Simulation summary

crystal	case	theory	remark	result
clean Ru(0001) surface	reaction Al(iBu)3 → C12H26Al* + H* (by C-H scission; Al(iBu)3 = triisobutylaluminium) at a full inhibitor layer of aniline (bound by aniline → C6H6N* + ½ H2; 1.9 per nm²), 1.57 nm² cell, gas at 10 Pa	transition-state theory on r2SCAN+rVV10	not checked against measurements; assumes that the H is carried off; with estimated vibrations	log10(net TOF / s⁻¹) at 150 °C, without competing reactions -1.1; log10(net TOF / s⁻¹) at 250 °C, without competing reactions 1.6; log10(net TOF / s⁻¹) at 350 °C, without competing reactions 3.4
amorphous WO3 with 4.1 OH per nm² (a model of tungsten's native oxide)	reaction C4H10O3P* + H2 → BuPO3H2 + H* at a full inhibitor layer of butylphosphonic acid (bound by BuPO3H2 + OH* → PC4H10O3* + H2O; 1.4 per nm²), 1.46 nm² cell, gas at 10 Pa	transition-state theory on optB88-vdW//r2SCAN+rVV10	r2SCAN+rVV10 missed its lab check on layers' densities and losses; a lower path may exist; one patch of a glass that a learned potential made	Arrhenius activation energy of the reaction from the adsorbed state at 250 °C 2.24 eV; log k (base 10, k in s⁻¹) for the surface reaction from the adsorbed state at 250 °C -11.1; log10(k_rev/s⁻¹) at 250 °C 6.7; log10 of the reaction probability per impingement at T = 250 °C -24.1